Computed values

formula; theory; remark; W_sep [J/m²]; effective work of adhesion min(W_sep, 2γ_metal) [J/m²]
Sb(0001) on CaTiO3(100) (orthorhombic perovskite structure); r2SCAN+rVV10; this method failed a lab check: a work of adhesion's change between two substrates; 0.36; 0.36